Computed values

According to r²SCAN+rVV10, the reaction O-H* + SiH3Cl → O-SiH3* + HCl (first ligand exchange) on OH-terminated amorphous SiO2 (4.1 OH nm⁻²) (slab area 1.45 nm² per cell) (remark: one patch of a glass that a learned potential made) has an ε_HOMO of the starting slab relative to the vacuum level of -8.14 eV, a pre-reaction slab LUMO (vs. vacuum) of -1.94 eV and a surface-normal dipole of the simulation cell at the TS minus that of the surface before reaction (positive outwards) of -0.30 e Å.
At the r²SCAN+rVV10 level, the etch step (*Si)GeCl3 → *SiCl + GeCl2(g) (GeCl2 leaving; once the site has reacted with 2 Cl2) on Si0.5Ge0.5(100)-(2×1), with one Cl on each dimer atom (at the Ge that starts bonded to Cl at 2.18, Cl at 2.18, Cl at 2.20, Cl at 2.77 and Si at 2.53 Å, whose 2.18 Å bond breaks, whose 2.53 Å bond breaks, 1.22 nm² cell) (remark: includes the strain of a crowded layer; its k-points omit Γ, so the gap may be too wide; may include the relief of strain in an etched pit; one random arrangement of the alloy; other bonds change too) shows a vacuum-referenced energy of the slab's highest occupied state after reaction and desorption of any volatile product of -6.31 eV and a lowest unoccupied energy level of the slab relative to vacuum after the reaction step and removal of any gaseous product of -4.78 eV.